Formula	Symmetry	Method	Hyperbolic window width [eV]	Absorptive part ε2 of the interband dielectric function averaged from 800 to 2500 nm
IrCu2Zn2	C2/c	r2SCAN	0.00	40